First-principles data

In₂CdCu₂Se₅ (Cm, #8) by r2SCAN+SOC → volume 25.4 Å³/atom
ScMoN3 (Ama2), +3% biaxial strain in the (100) plane by MACE-MPA-0 (machine-learned potential) → lowest optical phonon at the zone centre (negative if imaginary) 55.63 cm⁻¹
Ag3Cu2In (P-6m2) by r2SCAN+SOC → calculated band gap 0.00 eV
In₂TlCsI₄ (P2/m, #10) by r²SCAN → volume 46.9 Å³/atom
BeSe (P4/nmm, #129), +1% uniaxial strain along [100], other dimensions held by PET-OMAD-S+D3(BJ) (machine-learned potential) → lowest optical phonon at the zone centre (negative if imaginary) 134.4 cm⁻¹
Pd₂BaP₂ (I4/mmm, #139) by HSE (remark: doubtful: it includes the strain energy of another functional's geometry) → formation energy -0.84 eV/atom
Ca2AuAl7 (P4mm) by PET-OMAD-S (machine-learned potential) → bulk modulus 64 GPa
AlNi₂Mo (P6₃/mmc, #194) by GGA-PBEsol → elastic constant C33 405.1 GPa, elastic constant C44 81.80 GPa, Poisson's ratio (Hill average) 0.310, longitudinal speed of sound in a polycrystal 6.542 km/s, transverse speed of sound in a polycrystal 3.434 km/s, elastic Debye temperature 489.9 K
Zn₂La₄O (I4/mmm, #139) by HSE → density of states within about 0.2 eV of the Fermi level 0.293 states/eV per atom, shear modulus (Hill average) 24.19 GPa, Young's modulus (Hill average) 63.52 GPa, elastic constant C11 105.1 GPa, elastic constant C12 26.35 GPa, elastic constant C13 39.54 GPa
GaZnIr₂ (P4/mmm, #123) by r²SCAN → resistivity from phonons at 300 K (in the basal plane) 2.971 μΩ cm, resistivity from phonons at 300 K (along c) 3.207 μΩ cm, electron-phonon coupling constant λ 0.124, electrons' mean free path at 300 K 37.76 nm
VZrI₆ (P-31m, #162), at 2 GPa by rVV10 (remark: not the ground state) → largest spin moment on one atom 2.325 μB
Mg₂Ba₃As₄ (C2/m, #12) by r²SCAN → mean distance from Ba to its 6 nearest neighbours 3.410 Å
zinc-blende CdS (F-43m, #216) by r²SCAN → mean lattice thermal conductivity at 300 K 15.82 W/(m K), mean lattice thermal conductivity at 300 K with a single isotope of each element 16.72 W/(m K); vs measured: CdS (hexagonal, P63mc): thermal conductivity 15.9 W/(m K) (single crystal, 298 K)
Sn₂Ag₂Ba (I4/mmm, #139), -1.5% biaxial strain in the (100) plane by PET-OMAD-S (machine-learned potential) → lowest optical phonon at the zone centre (negative if imaginary) -32.28 cm⁻¹
Cu2CdSiSeTe3 (Cm), -3% uniaxial strain along [100] by r2SCAN+SOC → volume 26.2 Å³/atom
HfSrF₆ (Fm-3m, #225) by r²SCAN (remark: doubtful) → hole mass (harmonic mean over directions) 6.219 m_e
ZnTe (F-43m), +4.5% shear strain between [110] and [001] by GGA-PBEsol (remark: doubtful) → mean electronic relative permittivity 9.163, long-wavelength refractive index (mean over directions) 3.027; vs measured: unstrained ZnTe (F-43m): electronic permittivity 7.28 (300 K); unstrained ZnTe (cubic (-43m), F-43m): refractive index 2.91 (at 700 nm)
MoHf (Cmme, #67) by optPBE-vdW → volume 18.8 Å³/atom
Bi₃Cs₄SbN₄ (Cm, #8) by PET-OMAD-S (machine-learned potential) → volume 37.4 Å³/atom
Au₅Ir₂ (C2/m, #12) by PET-OMAD-S (machine-learned potential) → shear modulus (Hill average) 40.67 GPa, Young's modulus (Hill average) 114.3 GPa, Poisson's ratio (Hill average) 0.406, longitudinal speed of sound in a polycrystal 3.565 km/s, transverse speed of sound in a polycrystal 1.418 km/s, elastic Debye temperature 189.6 K
MgBaAs₂ (P-6m2, #187) by r²SCAN → volume 28.2 Å³/atom
AlGa₂Sb₂As (Imm2, #44) by GGA-PBEsol → bulk modulus 58 GPa
InFe₂Nb (Fm-3m, #225), +2% biaxial strain in the (110) plane, other dimensions held by r²SCAN → lowest optical phonon at the zone centre (negative if imaginary) 174.8 cm⁻¹
In₂AlRhMg₂ (C2/m, #12) by PET-MAD-S 1.6 (machine-learned potential) (remark: doubtful: the cell and its end members may not have kept one structure) → energy of mixing from Mg2RhAl3 and Mg2RhIn3 in the R-3m structure 15.89 meV/atom
ZnSc₂C (P6₃/mmc, #194) by WC → density of states within about 0.2 eV of the Fermi level 0.950 states/eV per atom
PbSrSb₂O₄Cl₂ (Amm2, #38) by r²SCAN → lowest optical phonon at the zone centre (negative if imaginary) 73.07 cm⁻¹
L12 TaCo3 (Pm-3m) by r²SCAN → lattice constant a 3.600 Å, density 12.73 g/cm³, mean distance to the nearest neighbour 2.546 Å, mean distance from Co to its 12 nearest neighbours 2.546 Å; vs measured: a = 3.647 Å (α, Cu3Au type, metastable phase, X-ray diffraction), density 12.25 g/cm³ (α, Cu3Au type, X-ray density, metastable phase, X-ray diffraction)
AuAg3 (I4/mmm) by r²SCAN → phonon-limited resistivity at 300 K 2.5 μΩ cm
Ga₂Pd₂YLa (P-3m1, #164), on the lattice of LaScPd2Ga2 by GGA-PBEsol → resistivity times mean free path, ρλ (along c) 13.52 10⁻¹⁶ Ω m²
ZnBeS₂ (P3m1, #156) by GGA-PBEsol → elastic constant C13 46.14 GPa, elastic constant C33 192.7 GPa, elastic constant C44 38.02 GPa, Poisson's ratio (Hill average) 0.279, longitudinal speed of sound in a polycrystal 6.487 km/s, transverse speed of sound in a polycrystal 3.591 km/s
Ni₃Ti₂ZrSi₃ (P3m1, #156), on the lattice of ZrTi2Pt3Si3 by rSCAN → calculated smallest direct gap 1.099 eV
Rh3PtAl4 (Pmmm) by HSE → lowest optical phonon at the zone centre (negative if imaginary) 96.58 cm⁻¹